DFT results

hexagonal RbBrF$_2$ (space group P6$_3$/mmc), [0001], [1$\bar{1}$00] shear strain component = +2.25% | DFT (PBEsol) | ⟨ε$_∞$⟩ 2.174 | n$_∞$ (orientational average) 1.474
monoclinic Rh$_4$As$_4$Se$_3$S (space group Cm) | r2SCAN+D3(BJ)-ATM | formation energy per atom -0.68 eV/atom
Ga2Al3Sb5 (space group I-4m2) | r2SCAN meta-GGA | min. optical phonon freq. at Γ (imag. as negative) 50.70 1/cm
trigonal Hg$_2$Zn$_4$S$_3$Se$_3$ (space group P3m1), uniaxial strain ε = +2% along [0001] | Stillinger-Weber (force field) (remark: without LO-TO splitting) | highest-frequency Γ mode without LO–TO splitting 439 1/cm
15R-silicon carbide, uniaxial strain ε = +1.6% along [11$\bar{2}$0] | HSE06 hybrid DFT (remark: without LO-TO splitting) | highest-frequency Γ mode without LO–TO splitting 954 1/cm; vs measured: unstrained SiC (15R, R3m): highest zone-centre phonon = 965 cm⁻¹ (Raman)
trigonal SrPbCu$_2$Sb$_2$ (space group P$\bar{3}$m1) | HSE06 hybrid DFT | elastic constant C$_{33}$ 63.26 GPa | elastic constant C$_{44}$ 30.56 GPa | Poisson's ratio (Voigt–Reuss–Hill average) 0.255 | longitudinal sound velocity v$_l$ (polycrystalline) 3.618 km s⁻¹ | isotropic aggregate V$_S$ 2.075 km s⁻¹ | θ$_D$ from the mean sound velocity 232.8 K
AuAlS2 (space group Pccm) | DFT-LDA (remark: doubtful: it includes the strain energy of another functional's geometry) | formation energy per atom -0.74 eV/atom
Ta2O5 (space group Pmmn), -2% uniaxial strain along [001] | r2SCAN meta-GGA | distance from O to its farthest first-shell neighbor 2.212 Å | mean strain normal to the load axis 0.252 %